{"compound": "trigonal Ge5SiSn6", "space_group": "P3m1", "system": "Al_Ge defect (site 2 of 5), sublattice concentration 1/15", "method": "DFT-HSE06", "electronic DOS in a window of about ±0.4 eV centered on the Fermi energy [states/eV per atom]": 0.075}
{"compound": "triclinic Al5CdCoNi2Pt3", "space_group": "P1", "system": "dopants far apart", "method": "DFT-r2SCAN", "remark": "not the ground state", "electronic DOS in a window of about ±0.4 eV centered on the Fermi energy [states/eV per atom]": 0.333, "spin polarisation near the Fermi level [%]": -6.83, "net spin magnetic moment per cell [Bohr magnetons]": 3.242, "largest local magnetic moment (spin contribution) [Bohr magnetons]": 1.574}
{"compound": "trigonal AlCr8Zr3", "space_group": "P3m1", "system": "W_Zr defect (next to 12 Cr and 4 Zr), sublattice concentration 1/9", "method": "DFT-HSE06", "electronic DOS in a window of about ±0.4 eV centered on the Fermi energy [states/eV per atom]": 0.655}
{"compound": "orthorhombic Au4Ba3Cd2Mg2", "space_group": "Imm2", "method": "v2-sregTM", "electronic DOS in a window of about ±0.4 eV centered on the Fermi energy [states/eV per atom]": 0.543}
{"compound": "tetragonal Ni2P2U", "space_group": "I4/mmm", "method": "DFT-r2SCAN", "electronic DOS in a window of about ±0.4 eV centered on the Fermi energy [states/eV per atom]": 0.773, "spin polarisation near the Fermi level [%]": 35.78, "largest local magnetic moment (spin contribution) [Bohr magnetons]": 2.155}
{"compound": "tetragonal Pd3TiZn2", "space_group": "P4/mmm", "system": "neutral V_Pd defect (next to 4 Pd and 8 Zn), 24-atom supercell", "method": "DFT-r2SCAN", "electronic DOS in a window of about ±0.4 eV centered on the Fermi energy [states/eV per atom]": 0.450, "spin polarisation near the Fermi level [%]": 17.75, "net spin magnetic moment per cell [Bohr magnetons]": 3.04, "largest local magnetic moment (spin contribution) [Bohr magnetons]": 0.666}
{"compound": "tetragonal Co3Ti4W", "space_group": "P4/mmm", "system": "Zr_Ti defect (next to 4 Co, 6 Ti and 4 W), sublattice concentration 1/16", "method": "DFT-PBEsol", "electronic DOS in a window of about ±0.4 eV centered on the Fermi energy [states/eV per atom]": 1.023}
{"compound": "trigonal Mo2S8WZr", "space_group": "P3m1", "method": "DFT-r2SCAN", "electronic DOS in a window of about ±0.4 eV centered on the Fermi energy [states/eV per atom]": 0.135}
{"compound": "rock salt titanium(III) nitride", "space_group": "Fm-3m", "method": "vdW-DF3-opt2", "electronic DOS in a window of about ±0.4 eV centered on the Fermi energy [states/eV per atom]": 0.416}
{"compound": "rhombohedral Cu5Ge", "space_group": "R32", "system": "neutral N_i defect, 24-atom supercell", "method": "DFT (LDA)", "electronic DOS in a window of about ±0.4 eV centered on the Fermi energy [states/eV per atom]": 0.281}
{"compound": "rhombohedral Cu9Ga5Y3Zn", "space_group": "R32", "system": "dopant pair: middle", "method": "DFT-PBEsol", "electronic DOS in a window of about ±0.4 eV centered on the Fermi energy [states/eV per atom]": 0.478, "pairwise interaction energy ΔE_int (positive = repulsive) [eV]": -0.009}
{"compound": "orthorhombic N3Ti5V", "space_group": "Cmmm", "system": "O_N defect (site 4 of 4), sublattice concentration 1/12", "method": "r2SCAN+D3(BJ)", "electronic DOS in a window of about ±0.4 eV centered on the Fermi energy [states/eV per atom]": 0.515}